compound	system	functional	remark	result
wurtzite CoO(0001) with 5.7 bridging OH per nm² (a model of cobalt's native oxide), carrying the product of O-H* + RuCpEt(CO)2 → O-RuEt(CO)2* + CpH	reaction RuEt(CO)2* + H2 → RuH(CO)2* + C2H6, 1.40 nm² supercell	rev-vdW-DF2//r2SCAN+rVV10	not checked against measurements; a higher saddle may lie on the way; this method nearly closes the oxide's gap	activation barrier (from the adsorbed state) 0.93 eV; transition-state energy (relative to the separated reactants) 0.87 eV
amorphous Ta2O5 with 4.7 OH per nm²	reaction O-H* + Mo(MeCp)(CO)2(NO) → O-Mo(CO)2(NO)* + MeCpH (Mo(MeCp)(CO)2(NO) = dicarbonyl(methylcyclopentadienyl)(nitrosyl)molybdenum), 1.27 nm² cell	optB88-vdW//r2SCAN+rVV10	r2SCAN+rVV10 missed its lab check on barriers; one patch of a glass that a learned potential made; the slab has a lower form	activation barrier (from the adsorbed state) 1.16 eV; transition-state energy (relative to the separated reactants) -0.27 eV
a-HfO2 (6.7 OH/nm²)	reaction SiMe2(C2H4CF3)(NMe2) → SiMe2(C2H4CF3)* + NMe2* (SiMe2(C2H4CF3)(NMe2) = (dimethylamino)dimethyl(3,3,3-trifluoropropyl)silane), 1.19 nm² supercell	rev-vdW-DF2//r2SCAN+rVV10	r2SCAN+rVV10 missed its lab check on barriers; one patch of a glass that a learned potential made; other bonds change too; the saddle covers only part of the step	activation barrier (from the adsorbed state) 0.88 eV; transition-state energy (relative to the separated reactants) -0.16 eV
uncovered cubic TaN(100) in a distorted form	reaction HfCl4 → HfCl3* + Cl* at a full inhibitor layer of pyridine (bound by pyridine → C5H4N* + ½ H2; 5.2 per nm²), 1.54 nm² supercell	rev-vdW-DF2//r2SCAN+rVV10	not checked against measurements; from a constrained structure, not a true saddle; its electronic state is in doubt; the ideal slab's distortion is peculiar to this cell; the reference layer relaxed to a lower form; the top may be a constrained point on the way into the layer	activation barrier (from the adsorbed state) 2.54 eV
dimerized (100) face of Si0.5Ge0.5 (2×1 reconstruction, every dimer atom singly Cl-terminated)	reaction Cl* + PH2(tBu) → PH(tBu)* + HCl (PH2(tBu) = (tert-butyl)phosphine), 1.22 nm² supercell	optB88-vdW//r2SCAN+rVV10	r2SCAN+rVV10 missed its lab check on barriers; a lower, reacted state exists; one random arrangement of the alloy	activation barrier (from the adsorbed state) 0.75 eV
amorphous TiO2 with 4.1 OH per nm², carrying the product of O-H* + MoO2(acac)2 → O-MoO2(acac)* + Hacac	reaction MoO2(acac)* + H2 → MoHO(OH)(acac)*, 1.46 nm² cell	optB88-vdW//r2SCAN+rVV10	not checked against measurements; one patch of a glass that a learned potential made; the precursor's own reaction is doubtful	activation barrier (from the adsorbed state) 2.03 eV; transition-state energy (relative to the separated reactants) 1.90 eV; reaction energy (from the separated reactants to the adsorbed products, with the surface annealed) 0.93 eV
silicon (100)-(2×1) surface in which every dimer carries one OH group and one hydrogen atom (OH always on the same side of the row)	reaction O-[C3H9Si]* + MoCl5 → O-MoCl4* + [C3H9Si]Cl at a full inhibitor layer of (dimethylamino)trimethylsilane (bound by SiMe3(NMe2) + H* → SiC3H9* + C2H7N; 3.4 per nm²), less one molecule per cell,, 1.18 nm² supercell	rev-vdW-DF2//r2SCAN+rVV10	not checked against measurements; an electron may have moved between the precursor and the surface; an unconfirmed saddle; its electronic state is in doubt	activation barrier (from the adsorbed state) 2.05 eV
hydroxylated rutile SnO2(110), with 4.7 terminal OH and 4.7 bridging OH per nm²	reaction O-H* + MoOCl4 → O-MoCl4(OH)*, 1.29 nm² cell	HSE06-D3(BJ)//r2SCAN+rVV10	r2SCAN+rVV10 missed its lab check on barriers; a lower, reacted state exists; includes a surface proton's move; other bonds change too; sensitive to the slab's thickness; the saddle may be that of another motion	activation barrier (from the adsorbed state) 1.02 eV